According to r²SCAN+rVV10 shifted to the HSE06 gap, indium aluminum bromide (InAl₂Br₈) (C2/m) has an ideal solar cell efficiency η (thickness L = 0.5 μm, direct absorption) of 6.9 %.
At the r²SCAN shifted to the HSE06 gap level, americium tantalum fluoride (AmTaF₇) (P2₁/m) shows an ideal solar cell efficiency η (thickness L = 0.5 μm, direct absorption) of 15.6 %.
According to r²SCAN shifted to the HSE06 gap, Cu₂(HF)₂(HF₂)F₂ (C2/c) has an ideal solar cell efficiency η (thickness L = 0.5 μm, direct absorption) of 6.6 %.
At the r²SCAN+rVV10 shifted to the HSE06 gap level, C32H16Cl2GeN8 (P-1) shows an ideal solar cell efficiency η (thickness L = 0.5 μm, direct absorption) of 21.4 %.
According to r²SCAN+rVV10 shifted to the HSE06 gap, cesium silver plutonium chloride (Cs₂AgPuCl₆) (Fm3̄m) has an ideal solar cell efficiency η (thickness L = 0.5 μm, direct absorption) of 0.6 %.
At the r²SCAN shifted to the HSE06 gap level, Ba2Cu2AlF12 (P-1) shows an ideal solar cell efficiency η (thickness L = 0.5 μm, direct absorption) of 6.5 %.
According to r²SCAN+rVV10 shifted to the HSE06 gap, KBrF (I4/mmm) has an ideal solar cell efficiency η (thickness L = 0.5 μm, direct absorption) of 0.5 %.
According to r²SCAN shifted to the HSE06 gap, BaTc2F11 (I4/mcm) has an ideal solar cell efficiency η (thickness L = 0.5 μm, direct absorption) of 5.8 %.
At the r²SCAN shifted to the HSE06 gap level, lithium palladium iridium fluoride (LiPdIrF₆) (P3̄1c) shows an ideal solar cell efficiency η (thickness L = 0.5 μm, direct absorption) of 7.7 %.
According to r²SCAN+U+rVV10 shifted to the HSE06 gap, KCr2Cl6 (P-31m) has an ideal solar cell efficiency η (thickness L = 0.5 μm, direct absorption) of 5.8 %.
At the r²SCAN shifted to the HSE06 gap level, barium silver copper fluoride (BaAgCuF₆) (P312) shows an ideal solar cell efficiency η (thickness L = 0.5 μm, direct absorption) of 17.3 %.
At the r²SCAN+U shifted to the HSE06 gap level, barium copper chromium fluoride (Ba₂CuCr₂F₁₄) (C2/c) shows an ideal solar cell efficiency η (thickness L = 0.5 μm, direct absorption) of 11.1 %.
At the r²SCAN shifted to the HSE06 gap level, CuNbF6 (Fm-3m) shows an ideal solar cell efficiency η (thickness L = 0.5 μm, direct absorption) of 9.6 %.